{"compound": "Gd3Si5 on Ge(110)", "method": "r²SCAN", "areal energy density of the interface [J/m2]": 0.15}
{"compound": "ScNiSi in contact with InP(001)", "method": "r²SCAN", "areal energy density of the interface [J/m2]": 0.06}